DFT results

the gas-phase dissociative ionization e⁻ + B(SiH3)Cl2 → BCl2 + SiH3⁺ + 2 e⁻ was studied in B2GP-PLYP-D3(BJ)//ωB97X-D3(BJ) (remark: not checked against measurements), where its thermochemical threshold energy at 0 K equals 11.63 eV.